PBEsol ΔSCF on r²SCAN geometries run on zinc blende cadmium(II) telluride (F4̄3m), germanium at the cadmium position (Ge_Cd), charge 0, atom: Cd with 4 Te at 2.84 Å, 4.7 Å from the defect (remark: such values missed their lab check, which had only other elements) finished: Cd 3d binding energy shift with respect to the pristine bulk = 0.01 eV